Relaxed structures from a DFT study of interstitial B at the 90° Shockley partial in C (Fd-3m)

They can include metastable forms and reference structures, such as a clean host or a free molecule. Learned potentials proposed many of the starting structures, and made any amorphous part.

The defect in the dipole's cell (BC576, charge +1), relaxed in r2SCAN:
577
Lattice="12.3639 -12.4029 0.0097 13.8274 12.4029 -0.0127 0 0 10.0687" pbc="T T T"
C 12.926 -10.568 0.015
C 14.337 -10.035 0.017
C 9.912 -8.523 0.014
C 14.277 -8.491 0.013
C 11.363 -7.992 0.013
C 15.701 -7.958 0.009
C 6.917 -6.465 0.014
C 11.338 -6.44 0.011
C 15.689 -6.431 0.009
C 8.392 -5.929 0.006
C 12.797 -5.924 0.011
C 12.816 -4.38 0.011
C 17.148 -4.402 0.009
C 14.281 -3.872 0.011
C 18.598 -3.915 0.019
C 5.401 -3.849 0.004
C 9.894 -3.843 0.008
C 18.639 -2.381 0.04
C 9.956 -2.289 0.011
C 14.345 -2.33 0.013
C 2.363 -1.814 0.014
C 11.472 -1.79 0.011
C 15.809 -1.83 0.014
C 15.923 -0.28 0.021
C 2.199 -0.246 0.031
C 11.621 -0.244 0.022
C 17.4 0.204 0.02
C 0.712 0.265 0.013
C 4.98 0.318 0.046
C 13.103 0.261 0.012
C 17.645 1.747 0.009
C 13.245 1.807 0.011
C 22.383 1.762 0.015
C 4.833 1.894 0.007
C 8.995 1.93 0.018
C 14.733 2.316 0.011
C 23.816 2.331 0.007
C 10.428 2.377 0.007
C 19.255 3.819 0.026
C 10.484 3.902 0.003
C 14.811 3.861 0.007
C 20.753 4.348 0.01
C 11.931 4.395 0.003
C 16.296 4.367 0.009
C 11.956 5.926 0
C 16.317 5.922 0.004
C 7.638 5.952 -0.007
C 9.08 6.44 0.002
C 13.401 6.44 -0.001
C 17.788 6.441 0.005
C 9.078 7.953 0.011
C 13.386 7.981 -0.004
C 17.768 8.008 -0.002
C 10.507 8.461 -0.01
C 14.824 8.505 -0.003
C 14.761 10.052 -0.004
C 20.091 -1.917 0.118
C 19.235 2.24 0.061
C 8.772 0.448 0.175
C 20.478 -0.43 0.547
C 7.271 0.459 0.843
C 21.947 -0.455 1.138
C 6.944 1.946 1.139
C 7.66 -3.814 1.236
C 7.672 -2.233 1.205
C 24.761 0.244 1.248
C 8.325 2.476 1.248
C 5.481 4.461 1.23
C 12.6 10.03 1.248
C 10.759 -10.587 1.27
C 12.181 -10.05 1.273
C 12.109 -8.503 1.271
C 16.425 -8.467 1.261
C 9.149 -8.026 1.272
C 13.545 -7.98 1.271
C 9.128 -6.45 1.267
C 13.524 -6.438 1.269
C 17.842 -6.436 1.254
C 19.285 -5.954 1.262
C 6.178 -5.939 1.272
C 10.602 -5.926 1.27
C 14.97 -5.923 1.267
C 19.294 -4.454 1.273
C 10.615 -4.366 1.27
C 14.989 -4.39 1.268
C 6.169 -4.348 1.261
C 20.727 -3.972 1.302
C 12.099 -3.861 1.271
C 16.441 -3.891 1.267
C 20.734 -2.482 1.339
C 16.496 -2.355 1.27
C 3.132 -2.321 1.274
C 12.165 -2.314 1.274
C 22.139 -1.958 1.266
C 17.946 -1.876 1.279
C 4.591 -1.761 1.283
C 13.651 -1.808 1.272
C 9.26 -1.74 1.252
C 13.773 -0.261 1.276
C 18.065 -0.319 1.26
C 4.437 -0.198 1.343
C 9.511 -0.19 1.314
C 15.249 0.244 1.272
C 2.894 0.293 1.304
C 10.967 0.282 1.288
C 11.097 1.832 1.272
C 15.426 1.79 1.272
C 2.714 1.857 1.269
C 21.543 2.22 1.275
C 12.56 2.33 1.27
C 16.956 2.291 1.276
C 4.101 2.405 1.259
C 17.021 3.843 1.272
C 21.494 3.818 1.265
C 12.633 3.872 1.264
C 8.345 3.962 1.256
C 18.521 4.345 1.281
C 9.784 4.426 1.259
C 14.099 4.381 1.264
C 9.801 5.936 1.26
C 14.125 5.925 1.26
C 18.53 5.926 1.267
C 11.239 6.438 1.257
C 15.585 6.442 1.261
C 11.23 7.962 1.255
C 15.568 7.994 1.258
C 12.655 8.49 1.253
C 17.022 8.527 1.258
C 14.01 10.566 1.252
C 13.866 12.137 1.253
C 19.891 1.706 1.353
C 19.536 0.167 1.502
C 7.368 -0.158 2.318
C 22.544 0.194 2.438
C 6.204 2.471 2.435
C 12.93 -10.567 2.531
C 14.339 -10.033 2.534
C 9.91 -8.527 2.527
C 14.278 -8.492 2.529
C 11.362 -7.994 2.528
C 15.701 -7.966 2.525
C 6.918 -6.464 2.529
C 11.338 -6.441 2.528
C 15.686 -6.44 2.524
C 8.391 -5.924 2.523
C 12.798 -5.925 2.528
C 17.123 -5.937 2.518
C 12.816 -4.381 2.528
C 17.136 -4.427 2.523
C 8.394 -4.34 2.513
C 18.575 -3.962 2.524
C 14.282 -3.873 2.527
C 5.433 -3.819 2.525
C 9.889 -3.837 2.528
C 18.593 -2.477 2.535
C 22.844 -2.42 2.52
C 9.939 -2.278 2.534
C 14.346 -2.331 2.527
C 5.391 -2.219 2.516
C 2.356 -1.817 2.528
C 11.465 -1.786 2.537
C 15.81 -1.833 2.526
C 7.019 -1.698 2.452
C 15.93 -0.283 2.521
C 24.066 -0.295 2.48
C 2.194 -0.246 2.538
C 17.394 0.19 2.501
C 0.72 0.265 2.521
C 13.102 0.262 2.543
C 17.648 1.743 2.55
C 13.247 1.808 2.531
C 22.354 1.76 2.5
C 4.808 1.943 2.526
C 8.963 1.879 2.517
C 14.736 2.317 2.529
C 23.808 2.323 2.509
C 10.412 2.354 2.525
C 10.476 3.89 2.52
C 14.812 3.862 2.525
C 6.201 3.968 2.471
C 20.756 4.349 2.527
C 11.928 4.388 2.521
C 16.298 4.37 2.526
C 7.631 4.455 2.507
C 11.954 5.921 2.517
C 16.319 5.928 2.521
C 7.639 5.953 2.516
C 9.085 6.432 2.522
C 13.401 6.437 2.517
C 17.794 6.452 2.522
C 9.086 7.933 2.532
C 13.387 7.978 2.513
C 17.779 8.027 2.516
C 10.51 8.458 2.518
C 14.823 8.503 2.514
C 14.759 10.049 2.511
C 11.866 10.541 2.503
C 19.978 -1.952 2.625
C 11.612 -0.243 2.554
C 8.819 0.318 2.555
C 19.246 2.244 2.589
C 19.259 3.82 2.555
C 5.029 0.447 2.698
C 19.648 -0.46 2.921
C 6.519 0.454 3.377
C 18.143 -0.449 3.63
C 21.984 -0.323 3.702
C 6.848 1.934 3.671
C 10.749 -10.589 3.781
C 12.176 -10.052 3.788
C 12.107 -8.506 3.788
C 16.422 -8.463 3.788
C 9.16 -8.009 3.787
C 13.543 -7.982 3.788
C 9.136 -6.443 3.783
C 13.523 -6.441 3.787
C 17.843 -6.438 3.773
C 19.285 -5.951 3.783
C 6.178 -5.94 3.787
C 10.605 -5.922 3.785
C 14.967 -5.927 3.784
C 6.169 -4.351 3.781
C 10.619 -4.365 3.785
C 14.986 -4.396 3.785
C 19.294 -4.449 3.788
C 20.733 -3.97 3.797
C 12.102 -3.86 3.787
C 16.434 -3.903 3.782
C 7.656 -3.815 3.771
C 20.727 -2.468 3.815
C 16.485 -2.378 3.783
C 3.122 -2.33 3.781
C 12.17 -2.315 3.789
C 7.664 -2.23 3.753
C 17.921 -1.932 3.768
C 22.107 -1.904 3.757
C 4.559 -1.762 3.78
C 13.659 -1.808 3.787
C 9.221 -1.741 3.812
C 13.792 -0.262 3.793
C 4.288 -0.191 3.841
C 15.281 0.244 3.782
C 24.752 0.245 3.751
C 2.843 0.287 3.807
C 10.916 0.289 3.823
C 20.137 1.727 3.838
C 11.087 1.832 3.791
C 15.434 1.79 3.788
C 2.709 1.86 3.787
C 12.558 2.329 3.786
C 16.954 2.289 3.787
C 21.593 2.293 3.785
C 4.1 2.42 3.787
C 8.289 2.395 3.759
C 17.022 3.845 3.786
C 21.528 3.849 3.78
C 8.328 3.923 3.766
C 12.633 3.871 3.782
C 9.776 4.404 3.775
C 14.099 4.38 3.781
C 18.521 4.354 3.794
C 5.483 4.456 3.751
C 9.797 5.919 3.776
C 14.125 5.924 3.778
C 18.529 5.929 3.784
C 11.239 6.428 3.774
C 15.585 6.44 3.778
C 11.233 7.951 3.77
C 15.566 7.992 3.774
C 12.656 8.488 3.769
C 17.017 8.523 3.774
C 12.604 10.032 3.763
C 14.014 10.566 3.768
C 13.87 12.137 3.76
C 9.364 -0.194 3.861
C 20.534 0.171 3.906
C 6.427 -0.177 4.831
C 9.912 -8.523 5.046
C 14.277 -8.492 5.048
C 11.363 -7.992 5.047
C 15.7 -7.959 5.044
C 6.919 -6.463 5.047
C 11.338 -6.44 5.046
C 15.687 -6.433 5.043
C 8.393 -5.928 5.039
C 12.798 -5.924 5.046
C 17.128 -5.928 5.036
C 12.817 -4.379 5.046
C 17.145 -4.409 5.04
C 8.399 -4.349 5.03
C 14.283 -3.872 5.044
C 18.593 -3.928 5.046
C 5.401 -3.849 5.04
C 9.895 -3.843 5.042
C 18.632 -2.402 5.046
C 22.841 -2.428 5.013
C 5.343 -2.292 5.029
C 9.956 -2.288 5.046
C 14.349 -2.33 5.044
C 11.473 -1.79 5.046
C 15.821 -1.834 5.037
C 6.796 -1.724 4.964
C 15.981 -0.293 5.018
C 24.101 -0.289 5.005
C 17.547 0.197 4.976
C 22.659 0.189 4.959
C 13.108 0.26 5.045
C 17.693 1.742 5.018
C 13.248 1.806 5.045
C 22.376 1.761 5.032
C 4.833 1.894 5.042
C 14.738 2.315 5.042
C 23.812 2.33 5.036
C 10.427 2.377 5.043
C 6.206 2.452 4.968
C 19.267 3.819 5.045
C 10.484 3.901 5.039
C 14.813 3.86 5.041
C 6.197 3.957 5.001
C 7.63 4.444 5.022
C 11.931 4.395 5.039
C 16.299 4.366 5.042
C 20.757 4.352 5.038
C 7.638 5.947 5.028
C 11.956 5.925 5.036
C 16.318 5.922 5.039
C 9.085 6.426 5.033
C 13.402 6.44 5.035
C 17.788 6.442 5.04
C 9.086 7.927 5.034
C 13.387 7.981 5.031
C 17.768 8.009 5.034
C 10.51 8.454 5.019
C 14.824 8.505 5.032
C 14.761 10.052 5.031
C 11.867 10.539 5.013
C 12.924 -10.568 5.051
C 14.336 -10.036 5.052
C 20.084 -1.956 5.087
C 2.363 -1.814 5.05
C 2.198 -0.246 5.068
C 11.623 -0.244 5.056
C 0.71 0.265 5.051
C 4.98 0.318 5.081
C 8.994 1.93 5.053
C 19.261 2.241 5.051
C 8.771 0.448 5.21
C 20.427 -0.471 5.258
C 7.271 0.459 5.878
C 21.913 -0.458 6.076
C 7.672 -2.233 6.24
C 6.944 1.946 6.174
C 10.748 -10.589 6.303
C 12.175 -10.052 6.308
C 12.107 -8.505 6.306
C 16.424 -8.467 6.296
C 9.148 -8.027 6.304
C 13.544 -7.981 6.305
C 9.128 -6.451 6.301
C 13.524 -6.439 6.304
C 17.841 -6.436 6.289
C 19.283 -5.954 6.297
C 6.178 -5.941 6.306
C 10.602 -5.927 6.304
C 14.97 -5.923 6.302
C 19.293 -4.454 6.302
C 10.616 -4.366 6.304
C 14.99 -4.39 6.302
C 6.169 -4.349 6.296
C 20.736 -3.996 6.308
C 12.101 -3.86 6.305
C 16.442 -3.892 6.3
C 7.661 -3.815 6.27
C 20.748 -2.525 6.306
C 16.496 -2.358 6.298
C 3.132 -2.321 6.31
C 12.167 -2.314 6.307
C 22.131 -1.953 6.261
C 17.946 -1.885 6.297
C 4.59 -1.761 6.318
C 13.658 -1.807 6.303
C 9.26 -1.741 6.287
C 13.788 -0.263 6.297
C 18.077 -0.348 6.293
C 9.512 -0.19 6.349
C 15.284 0.243 6.284
C 19.651 0.175 6.266
C 24.738 0.244 6.281
C 2.893 0.293 6.339
C 10.968 0.282 6.321
C 19.924 1.704 6.327
C 11.097 1.832 6.306
C 15.44 1.785 6.294
C 2.713 1.857 6.304
C 21.542 2.223 6.293
C 12.561 2.33 6.303
C 16.97 2.279 6.293
C 4.1 2.405 6.294
C 8.324 2.476 6.284
C 17.028 3.836 6.298
C 21.494 3.819 6.293
C 12.634 3.871 6.299
C 8.345 3.962 6.292
C 18.527 4.333 6.308
C 9.784 4.425 6.296
C 14.1 4.38 6.298
C 5.481 4.461 6.265
C 9.801 5.935 6.296
C 14.125 5.925 6.295
C 18.533 5.921 6.301
C 11.238 6.439 6.293
C 15.586 6.441 6.295
C 11.228 7.965 6.288
C 15.567 7.994 6.293
C 12.652 8.492 6.288
C 17.022 8.527 6.293
C 12.595 10.032 6.28
C 14.006 10.567 6.287
C 13.856 12.137 6.289
C 4.437 -0.198 6.378
C 19.843 -0.58 7.412
C 7.368 -0.158 7.352
C 8.393 -4.341 7.548
C 22.83 -2.403 7.548
C 20.045 -1.992 7.535
C 7.019 -1.699 7.487
C 15.926 -0.282 7.547
C 24.035 -0.297 7.516
C 17.387 0.202 7.544
C 22.471 0.2 7.483
C 22.329 1.758 7.535
C 23.797 2.318 7.545
C 6.204 2.473 7.47
C 6.201 3.969 7.506
C 7.631 4.457 7.542
C 13.384 7.98 7.548
C 10.503 8.469 7.55
C 14.821 8.503 7.548
C 14.756 10.05 7.545
C 11.854 10.546 7.535
C 12.926 -10.568 7.565
C 14.337 -10.033 7.569
C 9.904 -8.529 7.562
C 14.277 -8.492 7.564
C 11.36 -7.996 7.563
C 15.701 -7.965 7.56
C 6.916 -6.468 7.563
C 11.337 -6.442 7.562
C 15.687 -6.437 7.559
C 8.39 -5.927 7.557
C 12.797 -5.926 7.562
C 17.126 -5.932 7.553
C 12.817 -4.38 7.562
C 17.138 -4.417 7.559
C 14.283 -3.872 7.561
C 18.58 -3.944 7.563
C 5.433 -3.82 7.559
C 9.889 -3.837 7.562
C 18.59 -2.444 7.563
C 9.94 -2.278 7.567
C 14.349 -2.33 7.561
C 5.391 -2.22 7.55
C 2.354 -1.817 7.562
C 11.467 -1.786 7.57
C 15.816 -1.831 7.559
C 2.191 -0.246 7.572
C 11.615 -0.243 7.584
C 0.713 0.265 7.555
C 8.819 0.318 7.589
C 13.109 0.262 7.57
C 17.641 1.739 7.573
C 13.25 1.806 7.561
C 4.808 1.944 7.56
C 8.963 1.879 7.552
C 19.237 2.202 7.598
C 14.74 2.313 7.557
C 10.413 2.354 7.56
C 19.262 3.802 7.586
C 10.476 3.891 7.555
C 14.815 3.86 7.556
C 20.755 4.34 7.56
C 11.928 4.389 7.555
C 16.301 4.365 7.557
C 11.953 5.923 7.552
C 16.321 5.925 7.553
C 7.639 5.958 7.551
C 9.083 6.438 7.559
C 13.4 6.438 7.552
C 17.796 6.447 7.555
C 9.082 7.943 7.563
C 17.779 8.025 7.55
C 5.03 0.447 7.732
C 6.519 0.455 8.411
B 19.365 -0.047 8.609
C 6.848 1.935 8.705
C 10.742 -10.591 8.817
C 12.172 -10.053 8.822
C 12.105 -8.506 8.822
C 16.423 -8.461 8.823
C 9.159 -8.01 8.823
C 13.543 -7.982 8.822
C 9.135 -6.445 8.818
C 13.523 -6.44 8.821
C 17.845 -6.432 8.808
C 6.177 -5.944 8.822
C 10.604 -5.923 8.82
C 14.968 -5.925 8.819
C 19.286 -5.941 8.818
C 6.169 -4.353 8.815
C 10.618 -4.366 8.819
C 14.987 -4.393 8.821
C 19.294 -4.433 8.827
C 12.102 -3.86 8.821
C 16.436 -3.897 8.82
C 20.725 -3.942 8.835
C 7.656 -3.817 8.806
C 16.487 -2.373 8.825
C 3.122 -2.33 8.815
C 12.17 -2.315 8.823
C 7.664 -2.23 8.787
C 17.926 -1.901 8.831
C 22.102 -1.889 8.811
C 4.559 -1.762 8.813
C 13.658 -1.807 8.821
C 9.221 -1.741 8.846
C 17.958 -0.382 8.84
C 13.787 -0.261 8.824
C 21.95 -0.323 8.809
C 15.263 0.246 8.82
C 24.737 0.245 8.787
C 2.843 0.288 8.84
C 11.088 1.832 8.824
C 15.426 1.79 8.821
C 2.709 1.861 8.82
C 12.559 2.328 8.819
C 16.944 2.29 8.824
C 21.595 2.295 8.829
C 4.1 2.421 8.821
C 8.289 2.396 8.793
C 17.019 3.842 8.82
C 21.524 3.849 8.818
C 8.328 3.926 8.8
C 12.633 3.871 8.815
C 18.519 4.341 8.829
C 9.774 4.409 8.811
C 14.1 4.379 8.814
C 5.484 4.46 8.786
C 9.794 5.928 8.813
C 14.125 5.924 8.811
C 18.53 5.923 8.816
C 11.236 6.433 8.808
C 15.585 6.439 8.811
C 11.227 7.959 8.805
C 15.566 7.991 8.807
C 12.652 8.491 8.803
C 17.017 8.522 8.807
C 12.596 10.034 8.798
C 14.009 10.567 8.801
C 13.863 12.137 8.792
C 20.726 -2.422 8.857
C 4.288 -0.191 8.875
C 9.366 -0.194 8.894
C 10.918 0.289 8.856
C 20.126 1.748 8.946
C 20.585 0.23 9.3
C 6.427 -0.177 9.865
C 6.796 -1.724 9.998
C 22.674 0.183 10.038
C 6.206 2.453 10.002
C 6.197 3.959 10.034
C 17.13 -5.923 10.071
C 8.398 -4.35 10.064
C 22.836 -2.424 10.065
C 5.343 -2.292 10.063
C 24.107 -0.291 10.053
C 7.63 4.447 10.055
C 11.865 10.54 10.055
